crystal; space group; system; functional; maximum atom-resolved spin moment [μ_B]
(11-20) IrO6PoRb surface; P312; 5.5-Å-thick slab; DFT (PBEsol); 0.064